Calculations on BiSb₃Y₄ (No. 65) (at a pressure of 4 GPa) with DFT-r2SCAN yield a theoretical E_gap of 0.00 eV. Calculations on Ag₂LiSb₂Yb (No. 164) ((0001) plane strained biaxially by -1.5%) with DFT-PBEsol yield a theoretical E_gap of 0.00 eV.